HSE06 predicts that substitutional zinc neighboring interstitial iron in diamond cubic Si (Fd3̄m, No. 227) (charge -1, spin 3/2, about C3v symmetry, nucleus: Si with 4 Si at 2.34 to 2.36 Å, 4.8 Å from the atom with the most spin, mean of 3 alike) (remark: the isotropic part lacks core polarization) has an A_iso(²⁹Si) of 2.89 MHz and a b(²⁹Si) (A∥ = a + 2b) of -0.39 MHz.